DFT results

amorphous InGaZnO4 (a-InGaZnO4), Zn atom (bonded to 4 O at 1.88 to 2.04 Å), sample 1, generated by quenching, no defect introduced
functional: LAK on r2SCAN geometries
remark: such values missed their lab check; a learned potential made the glass
C_Q (e²qQ/h) of ⁶⁷Zn: -19.4 MHz

β-Ga2O3 (C2/m), Rh on Ga's site, on the 4i site with 6 O neighbours at a mean 2.00 Å, in the growth that favours it most, with chemical potentials relative to the elements of 0 eV for Rh and -2.92 eV for Ga
functional: r2SCAN with HSE06 band edges
remark: not checked against measurements
formation energy in the +2 charge state with the Fermi level at the valence band maximum: -2.42 eV
formation energy in the +1 charge state with the Fermi level at the valence band maximum: -1.67 eV
formation energy in the 0 charge state with the Fermi level at the valence band maximum: 0.14 eV
energy of defect formation with the Fermi level at the gap centre: 0.14 eV

N-doped 3C-SiC (F-43m) with 3.12% of the C sites substituted (1.5×10²¹ cm⁻³), periodically doped with neutral impurities, r2SCAN cell parameters from before doping, excluding SOC
functional: LAK on r2SCAN geometries
remark: the same calculation in HSE06 missed its lab check
Fermi energy measured from the top of the valence band: 2.719 eV
electron conductivity effective mass: 0.379 m₀
ħω_p: 2.35 eV

gaseous [BeCl2]2
functional: PBE0-D3(BJ)
electric dipole moment: 0.00 D
HOMO level: -9.09 eV
computed ε_LUMO − ε_HOMO: 8.37 eV
zero-point vibrational energy: 28.3 kJ/mol
standard entropy S° at 298 K: 363 J/(mol K)
strongest IR band position (harmonic): 885 cm⁻¹

CaF2 (Fm-3m), cubic fluorite, shear plane (001), shear direction [100], all other σij = 0
functional: RPBE
shear stress based on instantaneous area at a shear strain γ of 21%: 4.49 GPa

pristine (100) surface of TiN, reaction [C4H9O3P]H* + MoF6 → [C4H9O3P]MoF5* + HF at a full inhibitor layer of butylphosphonic acid (bound by BuPO3H2 → PC4H10O3* + ½ H2; 5.6 per nm²), less one molecule per cell,, surface cell area 1.78 nm², p = 10 Pa
functional: transition-state theory on optB88-vdW//r2SCAN+rVV10
remark: not checked against measurements; from a constrained structure, not a true saddle; other bonds change too; the adsorbed precursor is ionized, so this holds only at about one per cell; the top may be a constrained point on the way into the layer; with estimated vibrations
log10 of the net turnover frequency in s⁻¹ at 250 °C, neglecting competing reactions: 4.2
log10 of the net turnover frequency in s⁻¹ at 400 °C, neglecting competing reactions: 4.1
log10 of the net turnover frequency in s⁻¹ at 550 °C, neglecting competing reactions: 4.1

F-43m 3C-SiC with 1.56% N occupancy of the C site (7.6×10²⁰ cm⁻³), periodically doped with neutral impurities, r2SCAN cell parameters from before doping, excluding SOC
functional: HSE06 on r2SCAN geometries
remark: not checked against measurements
number of conduction-band electrons per donor: 1
computed undoped host band gap: 2.223 eV

vapor-phase elimination of atomic I from CFClBrI to give CFClBr
functional: CCSD(T)//ωB97X-D3(BJ)
remark: not checked against measurements
bond dissociation energy D_0: 1.85 eV

GaN (P63mc), interstitial Mg at the threading screw (c-type) dislocation, Burgers vector [0001], line along [0001], lowest core structure found, one defect per 10.4 Å of line
functional: DFT-r2SCAN
remark: not checked against measurements
core-site defect level (0/-2) above bulk Ev: 2.20 eV

amorphous mixed oxide of indium, gallium and zinc in the atomic proportions 4:1:1, O atom (of a hydroxyl; neighbours In at 2.11 Å (which has 5 O), In at 2.15 Å (5 O); H at 0.990 Å; 0.99 Å from the defect) at interstitial H (charge +1; as a hydroxyl; nearest metals In at 2.6 Å, In at 2.6 Å, In at 2.7 Å, In at 3.2 Å and In at 3.5 Å), 1 eV smearing, energy calibration from the experimental ZnO peak position
functional: r2SCAN with a full core hole
remark: such values missed their lab check; a learned potential made the glass; the structure isn't a minimum in HSE06
O K-edge onset energy (σ = 0.25 Mb): 532.78 eV
normalized first moment of the O K-edge XAS spectrum over 528–548 eV: 539.39 eV
1st peak energy in O K-XANES (of 2 peaks): 538.9 eV
O K-edge photoabsorption peak location (no. 2 of 2): 545.3 eV

bare W(110), reaction Mo(NtBu)2(NMe2)2 → Mo(NtBu)(NMe2)2* + NtBu* (Mo(NtBu)2(NMe2)2 = bis(tert-butylimido)bis(dimethylamido)molybdenum) at a full inhibitor layer of trimethoxy(propyl)silane (bound by Si(nPr)(OMe)3 → SiC5H13O2* + CH2O* + ½ H2; 2.0 per nm²), less one molecule per cell,, 1.48 nm² cell
functional: r2SCAN+rVV10
remark: the reference layer relaxed to a lower form
interatomic distance between the reacting molybdenum and nitrogen atoms at the transition state: 2.54 Å
interatomic distance between the reacting molybdenum and tungsten atoms at the transition state: 2.76 Å
interatomic distance between the reacting nitrogen and tungsten atoms at the transition state: 2.14 Å

theta-Al2O3, missing Al atom, charge -2, spin 1/2, on the Al site with 4 O at a mean 1.77 Å, about Cs symmetry, nucleus: Al with 4 O at 1.73 to 1.77 Å, 3.18 Å from the atom with the most spin
functional: DFT-HSE06
remark: the isotropic part lacks core polarization
²⁷Al Fermi contact coupling A_iso: -0.48 MHz
²⁷Al dipolar hyperfine coupling b (A∥ = a_iso + 2b): 0.60 MHz

amorphous mixed oxide of indium, gallium and zinc in the atomic proportions 1:3:6, Zn atom (bonded to 4 O; to 5 O without the defect; 2.18 Å from the defect) at an O vacancy (charge +2; the missing O was bonded to 4 Zn; nearest metals Zn at 2.2 Å, Zn at 2.3 Å, Zn at 2.5 Å, Zn at 2.6 Å and Zn at 2.7 Å)
functional: LAK on r2SCAN geometries
remark: such values missed their lab check; a learned potential made the glass
C_Q (e²qQ/h) of ⁶⁷Zn: 33.6 MHz

cubic O3Y2, O–Si defect pair (O_i–Si_Y), charge +1, on the Y site with 6 O at 2.25 to 2.33 Å, atom: O with 1 O at 1.47 Å, 1 Si at 1.75 Å and 2 Y at 2.62 to 2.82 Å, part of the defect
functional: r2SCAN ΔSCF
remark: such values missed their lab check
binding-energy shift of the O 1s photoemission peak from its position in the defect-free material: 3.83 eV
initial-state component of the oxygen 1s XPS chemical shift, referenced to the defect-free host: 3.51 eV
core-hole screening component of the oxygen 1s XPS chemical shift vs. the defect-free crystal: 0.32 eV

TeZn (F-43m), 1/6[11-2](111) slip, slip between the narrowly spaced planes (glide set), biaxial in-plane strain of −2%
functional: DFT-r2SCAN
Burgers vector magnitude of the slip: 2.446 Å

gas-phase reaction e + RhF4 → RhF3 + F⁺ + 2e
functional: r2SCAN-D4//ωB97X-D3(BJ)
remark: not checked against measurements
thermodynamic threshold energy at 0 K: 20.86 eV

O-vacancy defect in an a-In-Zn-O film composition of In:Zn = 1:2 (atomic), EF − E_CBM = 0, Δμ = 0 with respect to ½O2
functional: HISS
remark: a learned potential made the glass; not checked against measurements
sample-to-sample standard deviation of the lowest-energy-site formation energy, charge state +2: 0.32 eV
sample-to-sample standard deviation of the lowest-energy-site formation energy, charge state 0: 0.37 eV

H/Si(001)-(2×1) (fully covered apart from the reacting sites), band of the wag of SiH2 bonded to Cl and Ge (one mode per cell) at the reacting site after the step SiH2Cl2(g) → SiH2Cl* + Cl* (at the two atoms of one dimer (bare Si and bare Ge)), cell area 2.4 nm²
functional: DFT-PBEsol
remark: not checked against measurements; the product may have lower forms; rough, from few k-points
total in-plane IR intensity per cell (both components added): 61 km/mol

bare Mo(110), Si atom (in C6H16NSi; bonded to 2 H and N, and to 3 Mo of the surface) of reacted SiH3(NiPr2) (split into C6H16NSi (on Mo) and H (on Mo)), coverage 0.89 per nm²
functional: PBEsol ΔSCF on r2SCAN+rVV10 geometries
remark: not checked against measurements; other products may be lower
ΔEB(Si 2p3/2) relative to Si bound to 3 H and N in gaseous SiH3(NiPr2), after adding the work function Φ of the adsorbate-free surface: -1.63 eV

NH2 on Rh(111) in the presence of preadsorbed Cp (1.3 × 10¹⁴ cm⁻²), surface cell area 1.57 nm²
functional: RPBE//rev-vdW-DF2
remark: the same calculation in rev-vdW-DF2 missed its lab check on clean surfaces; the clean surface's cell may differ in width
coverage-induced change in adsorption energy from the clean surface (positive if weaker): 0.12 eV

oxygen vacancy near the interface of silicon (001) with HfO2, 5.3 Å into the amorphous HfO2 from interface 1, the upper (001) face of Si against HfO2, at a site bonded to 3 Hf, Fermi level at the VBM of Si, against O2 molecules
functional: DFT-HSE06
remark: one site in one model; the defect moves or rebonds away from this site; not converged with the cell's size; a lower structure may be missing; not checked against measurements
formation energy (q = +2): 2.20 eV

gas-phase dissociation SbH2(iPr) → SbH(iPr) + H
functional: B2GP-PLYP-D3(BJ)//ωB97X-D3(BJ)
remark: not checked against measurements
bond dissociation energy D_0: 2.70 eV

free-standing Hf0.5Zr0.5O2 slab (parent phase: polar orthorhombic Pca21, orientation: (111), cation layers: 8), [001] polar axis, Hf and Zr on alternating atomic planes, pristine surfaces
functional: r2SCAN+rVV10
remark: this method missed its lab check
interlayer relaxation between cation layers 7 and 8 relative to the bulk (numbered from the positive polar surface): 0.1 %

gaseous CH3CF3, name: 1,1,1-trifluoroethane
functional: r2SCAN-D4//ωB97X-D3(BJ)
IP_ad: 11.93 eV

bare monoclinic ZrO2(-111), surface O atom (bonded to 2 Zr, and to W of the adsorbate; 0.1 Å above the adsorbate-free surface's top heavy atom) beside reacted WF6 (split into F5W (on O and Zr) and F (on Zr)), coverage 0.75 per nm²
functional: PBEsol ΔSCF on r2SCAN+rVV10 geometries
remark: its lab check passed, but had no case like this; other products may be lower
O 1s core ionization energy (relative to the vacuum level of the surface with no adsorbate, calibrated using one experimental peak): 535.72 eV
O 1s CLS relative to the substrate component: 0.38 eV

Co6Ge6Zr (P6/mmm), crystal structure from r2SCAN
functional: LAK + Boltzmann transport with a constant mean free path
remark: the same calculation in r2SCAN missed its lab check; so anisotropic that a polycrystal's value can lie far from the mean
weak-field ordinary Hall coefficient at 295 K with the magnetic field along the a axis: 0.720 ×10⁻¹⁰ m³/C
low-field ordinary Hall coefficient RH at 295 K for B ∥ c: 5.16 ×10⁻¹⁰ m³/C
295 K ordinary Hall coeff. (low field, avg. over directions, − for electrons, + for holes): 2.20 ×10⁻¹⁰ m³/C

4H-CSi, Si-site B, 4H polytype, charge -1, on the Si site with 4 C at 1.89 to 1.90 Å, atom: Si with 4 C at 1.88 to 1.91 Å, 3.0 Å from the defect
functional: DFT-r2SCAN
ground-state q_Bader(Si): 2.71 e
Si Bader charge variation ΔQ with respect to the perfect lattice: -0.02 e

atomic O adsorbed on α-cristobalite SiO2(101) with 4.9 OCH3 per nm², coverage 0.61 per nm², reacted: OH (with H from the surface, on C)
functional: r2SCAN+rVV10
total Bader charge of the atoms originally in the adsorbate: -1.18 e
VL shift upon adsorption: 0.28 eV
absolute Hirshfeld spin moment of the adsorbate: 0.00 Bohr magnetons

amorphous In-Ga-Zn oxide (In:Ga:Zn = 3:1:2), O atom (bonded to 3 In; 3.31 Å from the defect) at interstitial H (charge -1; as a hydroxyl; nearest metals Ga at 2.5 Å, In at 2.8 Å, Zn at 2.8 Å, Zn at 3.2 Å and Ga at 3.3 Å)
functional: LAK on r2SCAN geometries
remark: such values missed their lab check; a learned potential made the glass; it may ionize in a larger cell; metals trap two of the electrons, and in HSE06 such forms are almost never as stable as charge +1
¹⁷O C_Q: 3.83 MHz

gaseous Si(CH3)3(N(C(CH3)(NCH3))(CH3)), 10 Pa mixed with 100 Pa of N2
functional: unimolecular rate theory on r2SCAN-D4//PBE0-D3(BJ)
remark: the same calculation in ωB97M-V missed its lab check on main-group rates; faster routes may be missing; a species has a lower, rearranged form
common logarithm of the upper bound to the total one-step unimolecular thermal decomposition rate in s⁻¹ at 100 °C: -21.5
common logarithm of the upper bound to the total one-step unimolecular thermal decomposition rate in s⁻¹ at 200 °C: -12.8
common logarithm of the upper bound to the total one-step unimolecular thermal decomposition rate in s⁻¹ at 300 °C: -7.1
common logarithm of the upper bound to the total one-step unimolecular thermal decomposition rate in s⁻¹ at 400 °C: -3.1
lower-limit temperature for total one-step unimolecular decomposition at 0.01 s⁻¹: 435 °C

isolated neutral Ti–V atom pair, lowest-energy state found, with respect to the isolated atoms
functional: scalar-relativistic MP2
remark: not checked against measurements
E_int at R = 0.25 Å: 5979.6 eV
E_int at R = 0.3 Å: 3874.2 eV
E_int at R = 0.35 Å: 2592.8 eV
E_int at R = 0.4 Å: 1802.2 eV
E_int at R = 0.45 Å: 1300.9 eV
E_int at R = 0.5 Å: 968.7 eV

formation of SiH3(OH) and SiF2(OH)(OSiH3) from HF and SiF(OH)(OSiH3)2 in aqueous solution, in pure water, 1 M undissociated molecules, continuum solvation only
functional: ωB97M-V/SMD//B3LYP-D4
remark: checked against only a few measurements; the continuum hydrates HF too weakly
reaction Gibbs energy ΔrG at 25 °C: -22.4 kJ/mol
electronic reaction energy: -17.9 kJ/mol